Calculated properties

- Mg3NiIr2In3 (P-62m): r2SCAN shear modulus G 44.5 GPa, Young's modulus 118 GPa, Poisson's ratio (μ) 0.32, ρ_calc 9.15 g cm⁻³, incompressibility K 107 GPa, universal anisotropy index A^U 0.11
- Ca2MgZn4Si3 (P-4m2): r2SCAN shear modulus G 51.2 GPa, Young's modulus 124 GPa, Poisson's ratio (μ) 0.21, ρ_calc 4.06 g cm⁻³, incompressibility K 70.3 GPa, universal anisotropy index A^U 0.06